DFT results

BaAu2BiAs (space group P21/m); r2SCAN+rVV10; spectral reflectance R(λ) at 450 nm 47 %; spectral reflectance R(λ) at 550 nm 45 %; spectral reflectance R(λ) at 633 nm 48 %; spectral reflectance R(λ) at 650 nm 48 %
BaAg4In6 (space group P-6m2); r²SCAN; spectral reflectance R(λ) at 450 nm 72 %; spectral reflectance R(λ) at 550 nm 75 %; spectral reflectance R(λ) at 633 nm 73 %; spectral reflectance R(λ) at 650 nm 72 %